Simulation summary

Within harmonic phonons (r²SCAN+U, with PBEsol+U's Born charges), As2 Cu5 O10 in P-1 is found to have a minimum Γ-point optical phonon frequency using r2SCAN with a Hubbard U correction (imaginary modes negative) of 73 cm-1, a highest Γ-point phonon frequency without LO-TO splitting (r2SCAN+U) of 907 cm-1, a min ωph(q) over cell-doubling q (r2SCAN+U, < 0 if imaginary) of 26 cm-1, a frequency of the most unstable phonon mode from r²SCAN+U (negative, or 0 if all modes are stable) of 0 cm-1, a maximum phonon frequency (r2SCAN+U) of 938 cm-1 and a r²SCAN+U mean phonon frequency ⟨ω⟩ of 371 cm-1.